Computed values

formula, space group, case, method, remark, result
AlAg6Cd, P-6m2, -, MS0, doubtful: it includes the strain energy of another functional's geometry, ΔHf -0.09 eV per atom
Sn3HfSSe7, P3m1, +1.2% equibiaxial strain in (0001), DFT (LDA), -, average volume per atom 24.1 A^3/atom